rutile TiO2 with 5 Ge for Ti in 8 formula units, one quasi-random cell, stress-free, space group Immm; r2SCAN+rVV10 (remark: not checked against measurements); mean bond length of Ge 1.899 Å; shortest bond of Ge 1.872 Å; effective coordination number of Ge 6; largest displacement of Ge from its ideal site 0.04 Å; mean bond length of Ti 1.940 Å; shortest bond of Ti 1.912 Å
anatase-type TiO2–GeO2 superlattice with (100) stacking, 1/1 cation-plane stacking, zero stress, P21/m symmetry; r2SCAN+rVV10 (remark: not checked against measurements); mean bond length of Ge 1.891 Å; shortest bond of Ge 1.871 Å; effective coordination number of Ge 6; largest displacement of Ge from its ideal site 0.07 Å; mean bond length of Ti 1.940 Å; shortest bond of Ti 1.914 Å